Simulation summary

Formula & Symmetry & Case & Functional & ΔE_f [eV] \\
\hline
SrMg₆La₅ & C2/m & neutral lanthanum vacancy defect (VLa) (site 2 of 3), relative to the pure elements, supercell of 24 atoms & r²SCAN & 1.8 \\
ordered Zr₀.₅Ti₀.₅TaSi₄ & Amm2 & neutral silicon vacancy defect (VSi) (next to 4 Si, 2 Ta and 2 Ti), relative to the pure elements, supercell of 36 atoms & PET-OMat-S (machine-learned potential) & 0.9 \\